crystal  symmetry  system  theory  result
HfTi2Te6  -  Va_Ti (q = 0) in a sheet, 36-atom supercell  r²SCAN  height between the outermost atoms 3.443 Å; mean outward shift of the defect site's first shell of neighbours 0.062 Å; largest shift of a host atom 0.089 Å
TaW3Mo  Fmm2  -  PBEsol  volume 15.9 Å³/atom
trigonal Ni2In2Bi  P3m1, No. 156  Ni_i (q = 0), 30-atom supercell  MS-PBEl  density of states within about 0.4 eV of the Fermi level 0.480 states/eV per atom
EuIr2Si2  I4/mmm  (100) surface, 6.1 Å film  HSE06  work function 4.29 eV
(110)-oriented orthorhombic Cu2CdSiS2Te2 surface  Fmm2, No. 42  d_slab = 14.4 Å  HSE06  electron affinity 3.93 eV
hexagonal MgScGa  P-62m, No. 189  -  r²SCAN  lattice constant a 6.985 Å; lattice constant c 4.235 Å; density 3.869 g/cm³; mean distance to the nearest neighbour 2.784 Å; shortest distance between two atoms 2.687 Å
orthorhombic CaV2B6  Immm, No. 71  -  PBEsol  transverse speed of sound in a polycrystal 6.529 km/s; elastic Debye temperature 1010 K
BaAu  Pnma  (100) surface, 12.4 Å film  MACE-MPA-0 (machine-learned potential)  surface energy 0.39 J/m2